According to r²SCAN+rVV10, a wurtzite ZnO(0001) film sandwiched between two Cu(111) electrodes under short-circuit boundary conditions (8 cation planes thick, fcc Cu strained to fit the film, abrupt single-domain model, at the interface that the polarization points away from) (remark: not checked against measurements) has an interfacial O–Cu contact density (O in the film, Cu in the electrode) of 11.1 per nm², a shortest O(film)–Cu(electrode) distance of 2.04 angstrom, an average O–Cu contact length (O in the film, Cu in the electrode) of 2.10 angstrom, an interfacial Zn–Cu contact density (Zn in the film, Cu in the electrode) of 16.6 per nm², a shortest Zn(film)–Cu(electrode) distance of 2.77 angstrom and an average Zn–Cu contact length (Zn in the film, Cu in the electrode) of 2.88 angstrom.